Computed values

Q: What does r²SCAN give for trigonal ordered In₀.₂₅Ga₀.₇₅Sb₀.₅As₀.₅ (P3m1, no. 156)?
A: The volume is 27 Å³/atom.

Q: What does HISS give for tetragonal La₂FeAlO₆ (I4/m, no. 87) (under biaxial strain of +1.5% in the (001) plane) (remark: not the ground state)?
A: The volume is 12 Å³/atom.